Sc2YAlN4 (P4mm) | r2SCAN | hole eff. mass (directional harmonic avg.): 0.441 m_e